Compound & Symmetry & System & Method & Mean outward shift of the defect site's first shell of neighbours [Å] & Largest shift of a host atom [Å] \\
\hline
spinel ZnGa2O4 & Fd-3m & neutral Zn vacancy, 28-atom cell & DFT-PBEsol & 0.105 & 0.109 \\